crystal	symmetry	system	theory	remark	isotropic ³¹P hyperfine coupling constant [MHz]	b(³¹P) (A∥ = a + 2b) [MHz]
zinc blende GaP	-	complex formed by a P vacancy defect and a Ga vacancy defect (VP–VGa), charge +1, spin 1/2, about Cs symmetry, nucleus: P with 4 Ga at 2.36 to 2.38 Å, 3.84 Å from the atom with the most spin	PBEsol on HSE06 geometries	the isotropic part lacks core polarization; in a test radical the isotropic part was over 25% off the all-electron value	27.7	16.5
zinc blende InP	F-43m	P self-interstitial (P_i), charge +2, spin 1/2, about C3v symmetry, nucleus: P with 3 P at 2.34 Å and 3 In at 2.91 Å, part of the defect and with the most spin	HSE06	this charge is never the stable one; the isotropic part lacks core polarization	494	183